Calculated properties

crystal & space group & case & functional & remark & result \\
\hline
the gas-phase dissociation AsH2(SiH3) → AsH2 + SiH3 & - & - & r2SCAN-D4//ωB97X-D3(BJ) & not checked against measurements & BDE at 0 K 2.62 eV \\
bare Ru(0001) & - & (cyclopentadienyl)tris(dimethylamido)hafnium adsorbed on a full inhibitor layer of N,N-dimethylaniline (bound by PhNMe2 → C8H10N* + ½ H2; 1.9 per nm²), 1.57 nm² cell, gas at 10 Pa & transition-state theory on rev-vdW-DF2//r2SCAN+rVV10 & not checked against measurements; with estimated vibrations & log10 θ_mol,eq (fractional, non-reactive) at 250 °C -9.7 \\
zinc-blende SiGe & - & C_i, atomically ordered alloy, net magnetization 0 μB/cell (q = 0), 1 μB/cell (q = -1) & DD-r2SCAN & from an extrapolated curve; such barriers missed their lab check, and real ones can be far lower & classical barrier for hole capture at charge state -1 (configuration-coordinate diagram) 0.64 eV \\
the gas-phase reaction ZrCl3(NHMe) → ZrCl3 + NHMe & - & - & CCSD(T)//PBE0-D3(BJ) & not checked against measurements & DH_298 (bond dissociation enthalpy) 395.7 kJ mol⁻¹ \\
W2NiB2 & Immm & r2SCAN structure, axes a < b < c & r2SCAN + SOC & - & ρλ along the a axis at constant λ 27.2 ×10⁻¹⁶ Ω m²; (ρ₀λ)_b, constant mean free path 28.3 ×10⁻¹⁶ Ω m²; resistivity–mean free path product for transport along c, constant-λ approximation 35.2 ×10⁻¹⁶ Ω m²; resistivity scaling figure of merit ρλ (constant-λ approximation, from orientation-averaged σ) 29.8 ×10⁻¹⁶ Ω m² \\
Al8Mo3 & C2/m & - & RPBE & not checked against measurements; it has a gap in HSE06, so may be no metal & (ρλ)_xx along a, constant mean free path 349 ×10⁻¹⁶ Ω m²; (ρλ)_yy along b, constant mean free path 628 ×10⁻¹⁶ Ω m²; zz component of the ρλ product, constant mean free path approximation 427 ×10⁻¹⁶ Ω m²; (ρλ)_xz, constant mean free path -40.0 ×10⁻¹⁶ Ω m²; direction-averaged ρ₀λ product (constant mean free path approximation) 437 ×10⁻¹⁶ Ω m² \\
SnF4 surface with (001) orientation & - & reaction Sn* + 4 F* + 3 HCl(g) → Sn vacancy + SnFCl3(g) + 3 HF(g) at a top Sn atom (originally bonded to 6 F), surface unit cell of 1.65 nm² & r2SCAN+rVV10 & this method missed its lab check on which materials etch & overall energy of reaction per atom etched 3.42 eV \\
(0001) surface of β-Si3N4 bearing 6.0 NH2 and 6.0 NH per square nanometer & - & band of the antisymmetric Si-N stretch of NH bonded to two Si (one mode per cell) at the reacting site after the step N-H* + SiMe3Cl → N-SiMe2Cl* + CH4, 1.5 nm² supercell & HSE06-D3(BJ) & such values missed their lab check in r2SCAN+rVV10; the product may have lower forms & harmonic vibrational wavenumber ν̃ 1032 cm^-1 \\
surface decomposition of HCO* to CO* + H* on the Al termination of RuAl(100) & - & - & rev-vdW-DF2 & not checked against measurements & ΔrE for separately adsorbed species 0.49 eV \\
noncrystalline SiO2 with a surface Si-CH3 concentration of 4.1 per nm² & - & reaction MoCl5 → MoCl4(CH3)* + Cl* (in which the surface's Si-C bond parts, with what it took from the surface in brackets), A = 1.45 nm², P = 10 Pa & transition-state theory on r2SCAN+rVV10 & this method missed its lab check on sticking probabilities; may include the release of crowding strain; one patch of a glass that a learned potential made; the slab may have a lower form & log10(r_net / s⁻¹) per site at 150 °C, competing reactions neglected -21.6; log10(r_net / s⁻¹) per site at 250 °C, competing reactions neglected -17.7; log10(r_net / s⁻¹) per site at 350 °C, competing reactions neglected -15.1; log10(r_net / s⁻¹) per site at 450 °C, competing reactions neglected -13.2 \\
gas-phase ligand-exchange reaction HfCl4 + AlH(CH3)2 → HfHCl3 + Al(CH3)2Cl & - & - & collision-limit rate theory on CCSD(T)//ωB97X-D3(BJ) & not checked against measurements; no saddle was found, and the real rate may be far lower & upper-bound log₁₀[k∞(100 °C)/(cm³ molec⁻¹ s⁻¹)] -12.7; upper-bound log₁₀[k∞(200 °C)/(cm³ molec⁻¹ s⁻¹)] -11.8; upper-bound log₁₀[k∞(300 °C)/(cm³ molec⁻¹ s⁻¹)] -11.2; upper-bound log₁₀[k∞(400 °C)/(cm³ molec⁻¹ s⁻¹)] -10.8 \\
gaseous YCp2(NHtBu) & - & - & PBE0-D3(BJ) & - & electric dipole moment 0.57 D; E_HOMO -5.93 eV; calculated HOMO-LUMO separation 4.75 eV; ZPE correction to the electronic energy 800.1 kJ mol⁻¹; standard entropy S° at 298 K 560 J/(mol K); wavenumber of the strongest IR-active mode in the harmonic approximation 791 cm^-1 \\
dissociative ionization of gaseous LaCl3(NH3) into LaCl2(NH3) + Cl⁺ + 2 e⁻ by electron impact & - & - & ωB97M-V//ωB97X-D3(BJ) & not checked against measurements & thermochemical threshold at 0 K 18.65 eV \\
the gas-phase oxygen transfer WO3 + CO → WO2 + CO2 & - & - & PBE0-D3(BJ)//ωB97X-D3(BJ) & the same calculation in ωB97M-V missed its lab check on transition metals' reaction enthalpies; spin-contaminated & enthalpy of reaction at 298 K 23.4 kJ mol⁻¹ \\
NiSi2(s) formation via Ni(CO)4(g) + 2 SiH2I2(g) → NiSi2(s) + 4 CO(g) + 2 H2(g) + 2 I2(g) & - & - & rev-vdW-DF2 & this method missed its lab check, putting depositions too far uphill & reaction energy without zero-point or thermal corrections 4.12 eV; free energy of reaction, ΔGr, at 200 °C and a partial pressure of 1 bar for each gas 0.97 eV; free energy of reaction, ΔGr, at 300 °C and a partial pressure of 1 bar for each gas 0.38 eV; free energy of reaction, ΔGr, at 400 °C and a partial pressure of 1 bar for each gas -0.21 eV \\
short-circuited SrRuO3/BaTiO3/SrRuO3 (001) capacitor with a tetragonal P4mm film and SrO-terminated electrodes & - & 17 cation planes thick, ending in TiO2, cubic perovskite SrRuO3 strained to fit the film, abrupt single-domain model, with Hf in place of all the outermost cations at its top interface, polarized away from the top interface & TASK on r2SCAN+rVV10 geometries & the same calculation in HSE06 missed its lab check & EC − EF at the interface that the polarisation points away from 1.25 eV; conduction-band offset from the electrode Fermi level (P toward the interface) 0.46 eV; p-type SBH (polarization away from the interface) 1.36 eV; hole barrier Φh at the interface with positive bound polarization charge 2.14 eV \\
MoCo2B4 & Immm & r2SCAN structure, axes a < b < c & PBEsol & - & vF (Fermi-surface average) 4.48 ×10⁵ m/s \\
GaN:Y (16.7 cat%), layered hexagonal structure with the layers fixed flat & - & Ga40Y8N48 SQS supercell, one configuration, coherent with wurtzite (0001) at +3% biaxial strain & r2SCAN+rVV10 & - & average AIM (Bader) charge of Ga 1.66 e; average AIM (Bader) charge of Y 2.00 e; average AIM (Bader) charge of N -1.72 e \\
tetragonal (P42/nmc) phase of Hf0.75Zr0.25O2 doped with Sr on 3.12% of cation sites, with 1.56% of the O sites vacant for charge compensation & - & 0 GPa, Hf23Zr8SrO63 quasirandom supercell, single configuration & r2SCAN+rVV10 & the tetragonal cell is distorted, and is tetragonal only on average & effective coordination of Sr atoms 7.8; mean bond length at Sr sites 2.511 Å; effective coordination of Hf atoms 6.8; mean bond length at Hf sites 2.136 Å; effective coordination of Zr atoms 6.7; mean bond length at Zr sites 2.152 Å \\
Rh & Fm-3m & S trapped at a vacancy, S next to 8 Rh & RPBE on rescaled r2SCAN geometries & not checked against measurements & binding energy of interstitial sulfur to the vacancy excluding ZPE (positive for attraction) 2.35 eV; S–vacancy binding energy (relative to interstitial S, positive for attraction, with r2SCAN ZPE correction) 2.40 eV \\
the gas-phase dissociative electron attachment e⁻ + RuO2(OH)2 → RuO2(OH) + OH⁻ & - & - & r2SCAN-D4//ωB97X-D3(BJ) & not checked against measurements & thermochemical threshold at 0 K 1.40 eV \\
gas-phase ligand-exchange reaction SiH2I2 + Al(CH3)3 → SiH2ICH3 + Al(CH3)2I & - & - & CCSD(T)//ωB97X-D3(BJ) & not checked against measurements & enthalpy of reaction at 298 K -91.9 kJ mol⁻¹ \\
dissociation of adsorbed Ti(CH3) into adsorbed Ti(CH2) and adsorbed H on the Si-terminated (021) surface of C49-TiSi2 (indexed with a < c < b) & - & - & rev-vdW-DF2 & this method missed its lab check; the barrier may be too low, as DFT didn't follow the whole path & reaction barrier measured from the adsorbed reactant 0.87 eV \\
gas-phase dissociative ionization e⁻ + BMeCl → BMe⁺ + Cl + 2 e⁻ & - & - & PBE0-D3(BJ)//ωB97X-D3(BJ) & not checked against measurements & thermochemical threshold at 0 K 12.90 eV \\
amorphous In-Ga-Zn-O (In:Ga:Zn = 1:1:2) & - & O atom (bonded to 2 Ga and 2 Zn; 3.91 Å from the defect) at an O vacancy holding one H (charge -1; as H on metal; the missing O was bonded to 2 Ga and 1 Zn; nearest metals In at 1.8 Å, Zn at 2.1 Å, Ga at 2.7 Å, In at 3.0 Å and Ga at 3.1 Å) & LAK on r2SCAN geometries & such values missed their lab check; a learned potential made the glass; it may ionize in a larger cell; metals trap two of the electrons, and in HSE06 such forms are almost never as stable as charge +1 & ¹⁷O quadrupole coupling constant (C_Q) -1.44 MHz \\
F_O in amorphous In-Ga-Zn-O (In:Ga:Zn = 3:1:2) & - & O site initially coordinated by four In (2.08, 2.16, 2.20, 2.28 Å), Fermi level at the CBM, chemical potentials from ½F2 and ½O2 & HSE06 & a learned potential made the glass; not checked against measurements; one site in one model & defect formation energy, q = +1 -0.55 eV; defect formation energy, q = -1 0.68 eV \\
decomposition of surface-bound SiH2Cl2 to surface-bound SiHCl2 and hydrogen adatom on W(110) & - & - & r2SCAN+rVV10//rev-vdW-DF2 & not checked against measurements & ΔrE for separately adsorbed species -0.22 eV \\
free-standing 1T-SnSe2 monolayer with Zn at the Sn site & - & - & HSE06 & such sites, shapes and spins missed their lab check & total spin moment, charge state -1 1 μB; dNN(Zn–Se), q = -1 2.62 Å; net Bader charge of Zn in the -1 charge state 0.87 e; total spin moment, charge state -2 0.0 μB; dNN(Zn–Se), q = -2 2.71 Å; net Bader charge of Zn in the -2 charge state 0.93 e \\
Si (Fd-3m) with Bi on 1.56% of the Si sites (7.7×10²⁰ cm⁻³) & - & periodic array of neutral dopants, at the undoped r2SCAN lattice, no spin-orbit coupling & TASK on r2SCAN geometries & not checked against measurements & Fermi level position above the CBM (pristine host, same electron density, compensating jellium) 0.248 eV \\
clean, distorted cubic TaN(100) surface & - & surface Ta atom (bonded to 5 N, and to F and C of the adsorbate; 0.1 Å below the adsorbate-free surface's top heavy atom) beside reacted hexafluorobutadiene (split into C4F2 (on N and Ta) and 4 × F (on Ta)), areal coverage of 0.65 per square nanometer & RPBE ΔSCF on r2SCAN+rVV10 geometries & its lab check passed, but had no case like this; the thin slab distorts; the surface is metastable, as it has a lower form; the slab is probably too thin, so it may be 0.4 eV off; other products may be lower & Ta 4f7/2 CLS relative to the substrate component 0.88 eV \\
amorphous In-Ga-Zn-O (In:Ga:Zn = 1:2:1) & - & O atom (neighbours Zn at 1.87 Å (which has 3 O), Ga at 1.88 Å (5 O), Zn at 2.09 Å (4 O), In at 2.36 Å (6 O); 2.41 Å from the defect) at an O vacancy (charge +2; the missing O was bonded to 1 Ga and 3 Zn; nearest metals Zn at 2.2 Å, Zn at 2.4 Å, Ga at 2.7 Å, Zn at 2.9 Å and In at 3.5 Å) & r2SCAN & not checked against measurements; a learned potential made the glass; without the cell's charged background, about 0.2 eV higher per unit of positive charge; with the core hole its sign may differ & O 1s binding energy shift in the initial-state approximation, relative to the O mean in the pristine film -0.12 eV; initial-state O 1s core-level binding energy shift relative to the same atom in the defect-free structure 0.76 eV \\
hexagonal wurtzite AlN with a cation-site Mg fraction of 2.08% and an anion-site O fraction of 2.08% & - & 0 GPa, Al47MgN47O quasirandom supercell, single configuration & LDA & the same calculation in r2SCAN+rVV10 missed its lab check & εxx^∞ (x ⊥ c) 4.42; ε∞ (E ∥ c) 4.64 \\